Calculated properties

formula; space group; method; remark; result
F₈GeK₂Rb; P2/m; r2SCAN; -; net spin moment 0.00 Bohr magnetons per atom
NbRh₂Sn; I4/mmm; r2SCAN; -; "5p-projected electron count per Sn site in the occupied bands 2.8; mean energy of the filled tin 5p states measured from the Fermi level -4.36 eV"
Mg₂Ni; I4/mcm; r2SCAN; -; "single-crystal elastic constant C11 102 GPa; single-crystal elastic constant C12 64.6 GPa; single-crystal elastic constant C13 39.5 GPa; single-crystal elastic constant C33 118 GPa; single-crystal elastic constant C44 34.8 GPa; single-crystal elastic constant C66 48.9 GPa"
Co₃S₂Se₂; C2/m; HSE06; -; calculated electronic band gap 0.65 eV
Al₂IrY; Cmcm; r2SCAN; -; "electric field gradient Vzz at Y -11.1 ×10²¹ V/m²; electric field gradient asymmetry η at the yttrium nucleus 0.67; electric field gradient Vzz at Al 2.72 ×10²¹ V/m²; electric field gradient asymmetry η at the aluminum nucleus 0.19; absolute value of eQV_zz/h at the aluminum nucleus 9.65 MHz; highest nuclear quadrupole resonance frequency of aluminum 2.88 MHz"
Ag₂Ga₈Pt; C2/m; r2SCAN; -; "Bader partial charge averaged over Pt sites -1.32 e; Bader partial charge averaged over Ag sites -0.28 e; Bader partial charge averaged over Ga sites 0.23 e"
Ag₃Al₂La; Cmmm; r2SCAN; -; "single-crystal elastic constant C44 43.0 GPa; single-crystal elastic constant C55 44.9 GPa; single-crystal elastic constant C66 41.3 GPa"
AsNaO₅Sn; C2/c; r2SCAN; -; "electron effective mass along a direction 10° from the reciprocal axis c* 0.36 m0; electron effective mass along b 0.39 m0; effective mass mn* for electrons 10° away from the a axis 0.42 m0"
GeHgS; Pmmn; r²SCAN+rVV10; -; "imaginary part of the interband dielectric function at 0.5 eV 0.01; imaginary part of the interband dielectric function at 0.75 eV 0.05; imaginary part of the interband dielectric function at 1 eV 6.0; imaginary part of the interband dielectric function at 1.25 eV 8.6; imaginary part of the interband dielectric function at 1.5 eV 7.4; imaginary part of the interband dielectric function at 2 eV 22"
CoMn₃Pd₁₂; P4/mmm; r2SCAN; -; "magnetization 0.89 T; spin polarization P at the Fermi energy -50 %"
Cl₆LaLiNa₂; R3; HSE06; -; calculated electronic band gap 6.58 eV
TiVMoZn; P4mm; r2SCAN; -; "electric field gradient Vzz at Zn -3.38 ×10²¹ V/m²; electric field gradient asymmetry η at the zinc nucleus 0.00; absolute value of eQV_zz/h at the zinc nucleus 9.97 MHz; highest nuclear quadrupole resonance frequency of zinc 2.99 MHz"
ScWB2; P2/c; r2SCAN; -; "ε′(633 nm) 6.7; imaginary part of the dielectric constant at a wavelength of 633 nm 19"
RuSc₂Zn₂; I4/mmm; r2SCAN; -; atomic volume 16.9 Å^3/atom
Cl₅O₆Si₂Tb₃; C2/m; r²SCAN shifted to the HSE06 gap; -; "refractive index in the long-wavelength limit 1.73; ε∞ 3.00; index of refraction at 589 nm 1.75; birefringence in the long-wavelength limit 0.047; birefringence (λ = 589 nm) 0.053; Abbe's number 47"
BiGaCrO5; C2/c; r²SCAN+U; -; "electric field gradient Vzz at Bi 32.5 ×10²¹ V/m²; electric field gradient asymmetry η at the bismuth nucleus 0.42; absolute value of eQV_zz/h at the bismuth nucleus 332 MHz; highest nuclear quadrupole resonance frequency of bismuth 54.5 MHz; electric field gradient Vzz at Ga 3.39 ×10²¹ V/m²; electric field gradient asymmetry η at the gallium nucleus 0.19"
CaMnO3; R-3; r²SCAN+U shifted to the HSE06 gap; -; "refractive index in the long-wavelength limit 2.20; ε∞ 4.83; index of refraction at 589 nm 2.30; birefringence in the long-wavelength limit 0.136; birefringence (λ = 589 nm) 0.166; Abbe's number 16"
BiFeO₆Pt; P3̄1c; r²SCAN+U; -; "electric field gradient Vzz at Bi -6.45 ×10²¹ V/m²; electric field gradient asymmetry η at the bismuth nucleus 0.10; absolute value of eQV_zz/h at the bismuth nucleus 65.9 MHz; highest nuclear quadrupole resonance frequency of bismuth 11.0 MHz; electric field gradient Vzz at Fe 1.00 ×10²¹ V/m²; electric field gradient asymmetry η at the iron nucleus 0.06"
Ba₂InLaSe₄; P2/m; r²SCAN+rVV10; -; "electric field gradient Vzz at La -7.26 ×10²¹ V/m²; electric field gradient asymmetry η at the lanthanum nucleus 0.59; absolute value of eQV_zz/h at the lanthanum nucleus 36.2 MHz; highest nuclear quadrupole resonance frequency of lanthanum 7.47 MHz; electric field gradient Vzz at In 0.81 ×10²¹ V/m²; electric field gradient asymmetry η at the indium nucleus 0.72"
Cl₄KY; P2/c; r²SCAN+rVV10; -; calculated electronic band gap 5.26 eV
SnZnZr₄; P4/mcc; r2SCAN; -; "imaginary part of the interband dielectric function at 3 eV 13; imaginary part of the interband dielectric function at 5 eV 9.0"
GaGeRh₂Sr; P4/nmm; r2SCAN; -; "absolute value of eQV_zz/h at the gallium nucleus 4.06 MHz; highest nuclear quadrupole resonance frequency of gallium 2.03 MHz; electric field gradient Vzz at Ge -4.40 ×10²¹ V/m²; electric field gradient asymmetry η at the germanium nucleus 0.00; absolute value of eQV_zz/h at the germanium nucleus 20.8 MHz; highest nuclear quadrupole resonance frequency of germanium 3.47 MHz"
NbSbSc; Pnma; r2SCAN; -; "bare conduction-electron plasma energy Ep 2.81 eV; smallest principal value of unscreened ħω_p 2.22 eV; lowest-energy plasmon 17.21 eV; solar absorptance αs (opaque) 49 %; luminous transmittance of a 10 nm thick film 26 %; hyperbolic window width 0.00 eV"
Fe₅Ge₃; C2/c; r2SCAN; -; "Bader partial charge averaged over Fe sites 0.19 e; Bader partial charge averaged over Ge sites -0.31 e"
AgBr₃KLi; P2₁/m; r²SCAN+rVV10 shifted to the HSE06 gap; -; "energy at which direct absorption first reaches 1 per micrometre 4.11 eV; calculated E_onset − Eg 0.21 eV; energy at which direct absorption first reaches 10 per micrometre 5.12 eV; α_direct at λ = 589 nm 0.00 per μm; maximum theoretical PV efficiency for a 0.5-micrometer-thick absorber (direct absorption only) 0.0 %"
Au₂PbS₄; I4₁/a; r²SCAN shifted to the HSE06 gap; -; "refractive index in the long-wavelength limit 3.35; ε∞ 11.2; index of refraction at 589 nm 3.84; birefringence in the long-wavelength limit 0.544; birefringence (λ = 589 nm) 0.936; energy at which direct absorption first reaches 1 per micrometre 1.11 eV"
Y5Bi4S; I4/m; r²SCAN+rVV10; -; "bare conduction-electron plasma energy Ep 3.02 eV; lowest-energy plasmon 15.21 eV; solar absorptance αs (opaque) 62 %; luminous transmittance of a 10 nm thick film 34 %; hyperbolic window width 0.00 eV; mean interband ε″ (800–2500 nm) 5.1"
C₁₁H₁₂CuMoN₂O₉P₂; P1̄; r²SCAN+rVV10; -; net spin moment 0.03 Bohr magnetons per atom
AsCuO₆Te; P3̄1c; r2SCAN; elastically unstable; "single-crystal elastic constant C11 230 GPa; single-crystal elastic constant C12 139 GPa; single-crystal elastic constant C13 43.7 GPa; single-crystal elastic constant C33 119 GPa; single-crystal elastic constant C44 1.3 GPa; single-crystal elastic constant C15 -12.2 GPa"
CaNi₃Si₂; C2/m; r2SCAN; -; "Ca-3d N(EF) per eV per Ca atom 0.43; Ni-3d N(EF) per eV per Ni atom 0.62; Si-3p N(EF) per eV per Si atom 0.42"
Cs₄O₁₂PaU₃; Im3̄m; r²SCAN+U shifted to the HSE06 gap; -; "energy at which direct absorption first reaches 10 per micrometre 4.80 eV; α_direct at λ = 589 nm 0.00 per μm; maximum theoretical PV efficiency for a 0.5-micrometer-thick absorber (direct absorption only) 0.0 %"
CsK2BiCl6; C2/c; r²SCAN+rVV10; -; "Bader partial charge averaged over Cs sites 0.87 e; Bader partial charge averaged over K sites 0.87 e; Bader partial charge averaged over Bi sites 1.75 e; Bader partial charge averaged over Cl sites -0.73 e"